| crystal | space group | system | theory | remark | result |
|---|---|---|---|---|---|
| polar orthorhombic (Pca21) ZrO2 with La on 9.38% of the cation sites and V on 9.38% of the cation sites | - | stress-free, one quasi-random Zr26La3V3O64 cell, single domain, axis 1 the long one and 3 along the polarization as counted from fluorite | DFT-PBEsol | not checked against measurements; the polar phase is strongly distorted | C44 56 GPa; C55 32 GPa; C66 61 GPa |
| Si(100)-(2×1), with one H on each dimer atom | - | reaction Si-H* + AlH3(NMe3) → Si-AlH2(NMe3)* + H2 (ligand exchange on a hydrogen-ended surface), 1.18 nm² cell | r2SCAN+rVV10 | - | zero-point vibrational energy (ZPVE) correction to the barrier from the adsorbed state -0.02 eV; zero-point energy correction to the transition-state energy relative to the separated reactants -0.01 eV; ZPE(adsorbed pre-reaction complex) − ZPE(separated reactants) 0.01 eV; vibrational zero-point energy of the separated products relative to the separated reactants -0.11 eV |
| low-density amorphous InGaZnO₄ (5.24 g/cm³) | - | O atom (of a hydroxyl; neighbours Zn at 1.96 Å (which has 4 O), In at 2.13 Å (5 O); H at 0.966 Å; 0.97 Å from the defect) at interstitial H (charge +1; as a hydroxyl; nearest metals Zn at 2.5 Å, In at 2.7 Å, Ga at 3.2 Å, Ga at 3.4 Å and Zn at 3.5 Å), spectrum broadened by 1 eV, photon energies calibrated using the experimental ZnO peak | r2SCAN with a full core hole | not checked against measurements; a learned potential made the glass | X-ray absorption cross-section σ at O K-edge peak 1 of 4 1.66 Mb; oxygen K-edge photoabsorption cross section at peak 2 of 4 0.73 Mb; photoabsorption cross-section σ at the 3rd of 4 O K-edge peaks 0.48 Mb; O K-edge NEXAFS peak height (absolute cross section, 4th of 4 peaks) 0.56 Mb |
| reaction Pt(CH3)3(Cp)* → Pt(cyclo[CCHCHCHCH])(CH3)3* + H* on Si-terminated PtSi(011) (axes b < a < c) precovered with 17.7 Pt per nm² | - | supercell area of 1.58 nm² | RPBE//rev-vdW-DF2 | an adsorbed state may be short-lived; the surface itself rearranges | ETS − EIS, with the adsorbed reactant as initial state 0.96 eV |
| β-Si3N4(0001) with 6.0 NH2 and 6.0 NH per nm² | - | C atom (in C3NiO3; bonded to O and Ni; one of 3 alike) of the adsorbed product of the step Ni(CO)4 → Ni(CO)3* + CO, coverage 0.67 per nm² | r2SCAN+rVV10 | the product may have lower forms | r(C-O) 1.15 angstrom; r(C-Ni) 1.77 angstrom; height z (z = 0 at the top heavy atom of the adsorbate-free surface) 2.7 angstrom |
| Sn substituting for Ni at the coincidence interface of NiAl(110) with O-terminated α-quartz SiO2(0001) | - | one solute atom per 1.74 nm², matched at 15:8 surface cells, rotated by 30°, SiO2 strained by 2.9% and 0.8% | DFT-PBEsol | the same calculation in r2SCAN missed its lab check; an idealized interface, with no sites tried inside the SiO2; the partner has distorted; the conductor would break within itself first; the fracture surfaces are metastable; the bare oxygen-rich face may have a lower form | solute-induced change in the work of separation per solute atom in the Rice-Wang model, solute on the NiAl side after fracture (negative = embrittling) -0.70 eV |
| Ga_i in amorphous ZrB₂ | - | initial guess: largest voids, structure relaxed, mean across sites | DFT-r2SCAN | not checked against measurements; a learned potential made the glass | solution energy with bulk gallium as the reference state 0.69 eV |
| oxygen interstitial close to the amorphous HfO₂/amorphous Al₂O₃ interface | - | 3.2 Å from interface 2 inside amorphous HfO₂, coordinated by 1 Al + 1 Hf + 1 O in the +2 charge state and by 1 Al + 2 Hf in the -2 state | DFT-HSE06 | one site in one model | M_tot (spin) for charge state +1 1 μ_B; shortest interatomic distance from the O atom to a bonded neighbor, O, charge state +1 1.285 angstrom; IAO partial charge on O (charge state +1) -0.20 e; max. Hirshfeld spin per atom (O, q = +1) 0.45 μ_B |
| clean AlN(10-10) surface | - | etch step CF3I(g) → CF2 (on 1 Al) + F (on 1 Al) + I (on 1 Al), where the CF2 is held only through its F, with no bond from its C to the surface (CF3I breaking its C-I bond), cell area 0.93 nm² | r2SCAN+rVV10 | - | zero-point contribution to the activation barrier measured from the adsorbed reactant -0.04 eV; ZPE correction to the transition-state energy relative to the separated reactants -0.03 eV; zero-point energy term in the adsorption energy of the pre-reaction complex 0.01 eV |
| beta-carborundum | - | Si self-interstitial, 3C polytype, charge +2, spin 1, about C3v symmetry, nucleus: C with 4 Si at 1.87 to 1.91 Å, 4.73 Å from the atom with the most spin, mean of 3 alike | DFT-HSE06 | the ground state is unsure; the cell is far too small for this state | smallest-magnitude principal value of the ¹³C hyperfine tensor 10.1 MHz; A(¹³C) principal value (second largest in magnitude) 10.2 MHz; principal ¹³C hyperfine coupling constant of largest magnitude 10.3 MHz; core spin-polarisation contribution to the ¹³C Fermi contact term 0.49 MHz |
| Si-O bond-breaking step in wet etching of SiO₂ (modeled by the Si(OH)₃-OSi(OSiH₃)₃ cluster) by liquid water | - | associative pathway in pure water, 3 extra explicit H2O | B3LYP-D4/C-PCM | this method missed its lab check | Gibbs free energy at 25 °C of the upper point relative to the lower point (points taken from the ωB97M-V barrier) 80.8 kJ/mol |
| ferroelectric orthorhombic zirconium oxide | - | substitutional Nb impurity at the Zr site | DD-RSH-CAM | the carriers may be the host's own; a charge may not be stable; a further charge may be stable; this method missed its lab check | minimum stable charge state -5 e |
| NbN | P-6m2 | Hf migration by the vacancy mechanism, on Nb's site, paired with a vacancy of Nb, rich limits set by the pure elements or spontaneous vacancies, ignoring other compounds | optB86b-vdW on r2SCAN geometries | the same calculation in r2SCAN missed its lab check; diffusion in real samples may be far faster | activation energy for diffusion including vacancy formation in the niobium-rich limit 6.48 eV; activation energy for diffusion including vacancy formation in the nitrogen-rich limit 3.81 eV |
| hydroxylated m-HfO₂(-111) surface (OH coverage: 2.3 nm⁻² terminal, 2.3 nm⁻² bridging) | - | band of the antisymmetric Hf-O stretch of O bonded to three Hf and Ru (the higher in wavenumber of 2 such; one mode per cell) at the reacting site after the step O-H* + RuCp2 → O-Ru(C5H5)* + CpH, 1.3 nm² surface cell | rev-vdW-DF2 | such values missed their lab check in r2SCAN+rVV10; the product may have lower forms; less sure, as it couples to atoms that were held | harmonic frequency 589 cm-1 |
| Si–Si bond cleavage in the silicon cluster model SiF₃-SiF₃ by HF₂⁻ in aqueous solution | - | microsolvated by 3 extra waters, 1 mol/L etchant, associative route | r2SCAN-D4/SMD//B3LYP-D4 | this method missed its lab check | Gibbs free energy of the reactant complex relative to the separated reactants at 25 °C -24.7 kJ/mol; relative Gibbs energy of intermediate 1 (adduct, 25 °C, separated reactants = 0) -60.9 kJ/mol; Gibbs free energy of TS2 (Si–F bond formation and 2 H transfers) relative to the separated reactants at 25 °C -59.1 kJ/mol; free energy of intermediate 2 (an adduct) with respect to the isolated reactants at 25 °C -78.7 kJ/mol; relative free energy of TS3 with respect to the isolated reactants (Si-Si bond scission, at 25 °C) -28.4 kJ/mol; relative Gibbs energy of IM3 at 25 °C (bond broken, new group bound to the center, separated reactants = 0) -48.1 kJ/mol |
| [Ce(H₂O)₈]³⁺(aq) + C₇H₃NO₄²⁻(aq) ⇌ [Ce(C₇H₃NO₄)(H₂O)₆]⁺(aq) + 2 H₂O | - | ligand, in any protonation state: dipicolinate | ωB97M-V/C-PCM//B3LYP-D4 with no outer waters | the same calculation in ωB97M-V/SMD missed its lab check | binding constant expressed as log10 K at 25 °C 33.8 |
| HfOF₂ (amorphous) | - | ligand transfer F* + Sn(acac)2 → acac* + SnF(acac), which hands acac to a top Hf atom (originally bonded to 6 F), 1.39 nm² supercell | r2SCAN+rVV10 | one site of one small amorphous model | O-Hf separation at the saddle point (bond formed in the reaction) 2.17 angstrom; Sn-F separation at the saddle point (bond formed in the reaction) 3.13 angstrom; Sn-O distance at the transition state, a bond that the reaction breaks, shorter of two 2.31 angstrom; Sn–O distance at the saddle point, longer of two bonds broken by the reaction 2.37 angstrom; fluorine-hafnium distance in the transition-state geometry, for the bond that breaks 1.91 angstrom; lower bound on the magnitude of the transition-state imaginary frequency 53 cm-1 |
| polar Pca2₁ phase of HfO₂ with 6.25 cat.% In and compensating vacancies on 1.56% of O sites | - | coherent with the (001) plane of the polar phase at 0% biaxial strain, in its own most stable orientation, one SQS supercell (Hf₃₀In₂O₆₃) | HSE06 on r2SCAN+rVV10 geometries | not checked against measurements | energy relative to the polar orthorhombic Pca2_1 film 0.0 meV per formula unit |
| EtOH adsorbed on GaN(10-10), with one OH on each top Ga and one H on each top N | - | undissociated, 1.01 molecules/nm² | r2SCAN+rVV10 | - | shortest O-H···O hydrogen bond length, from the adsorbate's H to the acceptor 1.63 angstrom; largest adsorption-induced change in O-H bond length 0.034 angstrom |
| bare Ru(0001) surface | - | band of the antisymmetric deformation of CH3 bonded to Si (mixed with the antisymmetric deformation of CH3 bonded to Ru and Si; 2 modes per cell) at the reacting site before the step SiMe3* → SiMe2* + Me* (earlier: SiMe3(NMe2) dissociates at its bond to NMe2), 1.0 nm² surface cell | DFT-PBEsol | such values missed their lab check in r2SCAN+rVV10 | intensity-weighted harmonic frequency ΣI_iω_i/ΣI_i 1376 cm-1 |
| hydroxylated α-cristobalite SiO₂(101) (single silanols, 4.9 OH/nm²) | - | band of the Si-O stretch of OH bonded to Si (mixed with the motion of the slab's own bonds; the lower in wavenumber of 2 such; 2 modes per cell) at the reacting site after the step O-H* + SiMe2(NMe2)2 → O-SiMe2(NMe2)* + HNMe2, 1.6 nm² surface cell | DFT-PBEsol | such values missed their lab check in r2SCAN+rVV10; the product may have lower forms | intensity-weighted harmonic frequency ΣI_iω_i/ΣI_i 896 cm-1 |
| (2×1)-reconstructed Si₀.₅Ge₀.₅(100) surface with each dimer atom terminated by one chlorine atom | - | etch step (*Ge)GeCl3 + H(g) → *Ge• + GeHCl3(g) (H• breaking the last Ge-Ge back bond; once the site has reacted with 2 Cl2), at a site with one Ge that starts bonded to Cl at 2.17, Cl at 2.17, Cl at 2.19 and Ge at 2.57 Å, whose 2.57 Å bond breaks, 1.22 nm² cell | rev-vdW-DF2//r2SCAN+rVV10 | not checked against measurements; includes the strain of a crowded layer; one random arrangement of the alloy | ΔE_ads prior to reaction (< 0 when bound) -0.06 eV |
| layered hexagonal (held flat) ZnO with Li on 4.17% of the cation sites and Sc on 4.17% of the cation sites | - | stress-free, one quasi-random Zn44Li2Sc2O48 cell | DFT (LDA) | not checked against measurements | relative energy (wurtzite phase = 0) 94.1 meV per formula unit |
| moly disilicide | I4/mmm | migration of the O interstitial, along the fastest axis, which lies in the (001) plane, O₂ pressure of 1 bar, dilute-solution approximation, ignoring compound phases | r2SCAN + harmonic transition-state theory | not checked against measurements | base-10 logarithm of the permeability in atoms per meter per second at 100 °C -10.0; base-10 logarithm of the permeability in atoms per meter per second at 400 °C 2.6; base-10 logarithm of the permeability in atoms per meter per second at 800 °C 8.6 |